Computed values

crystal & space group & case & theory & remark & result & lab value \\
\hline
dimanganese antimonide & P4/nmm, #129 & (100) face, 3.9 Å film & DFT (PBE) & not the ground state; doubtful: it includes the strain energy of another functional's geometry & surface energy 0.86 J/m^2 & - \\
ordered PdGe0.25Si0.75 & Pm, #6 & under -3% of biaxial strain in the (010) plane (on the ordered crystal's own axes) & DFT (PBE) & - & density of states within about 0.4 eV of the Fermi energy 0.269 states/eV per atom & - \\
Ga3SbS4 & I4/mmm, #139 & (100) face, 5.5 Å film & DFT (PBE) & doubtful & density of states within about 0.2 eV of the Fermi energy 0.363 states/eV per atom & - \\
ordered ZnS0.5Se0.5 & R3m, #160 & Bi replacing S (Bi_S) (site 2 of 2), 1 in 8 & DFT (r2SCAN) & - & length of lattice vector a 3.935 Å; lattice constant c 38.93 Å; ⟨d⟩ from the doped site to its 4 NNs 2.618 Å; per-atom volume change ΔV/V_0 3.090 % & - \\
titanium orthosilicate & Pmc21, #26 & - & rev-vdW-DF2 & doubtful & conduction-band effective mass 2.46 mₑ & - \\
gallium monoselenide & C2/m, #12 & - & rev-vdW-DF2 & - & directional harmonic mean hole mass ⟨1/m_h*⟩⁻¹ 0.286 mₑ & GaSe (phase not stated): hole mass = 0.5 m_e (density-of-states, approximate value, p-type, Hall constant) \\
B1 magnesium monoxide & - & - & DFT (r2SCAN) & - & formation enthalpy -3.04 eV per atom & formation enthalpy = -143.84 kcal/mol (periclase) \\
CuIn4 & Ccce & - & DFT (PBEsol) & doubtful & density of states within about 0.2 eV of the Fermi energy 0.358 states/eV per atom & - \\
Si3CGe2 & P3m1, #156 & (11-20) face, 3.6 Å film & DFT (PBE) & - & IP 4.74 eV & - \\
intermetallic Mn2CoNi & P4/mmm, #123 & - & MEAM (force field) & doubtful: it relaxed to a cell whose proportions differ from the given one's by over 8% & wavenumber of the lowest-lying optical phonon at the Brillouin zone centre (negative if imaginary) 175.4 cm⁻¹ & - \\
gallium aluminum arsenide Ga2AlAs3 & P3m1, #156 & neutral Ga antisite on the As site (Ga_As) (next to 1 Al and 3 Ga), 54-atom cell, from the pure elements & DFT (r2SCAN) & doubtful: it includes the strain energy of another functional's geometry & formation enthalpy 2.52 eV & - \\
scandium copper indium oxide ScCu2InO4 & C2/m, #12 & (010) face, 8.1 Å film & MS2 & doubtful: it includes the strain energy of another functional's geometry & surface energy 1.13 J/m^2 & - \\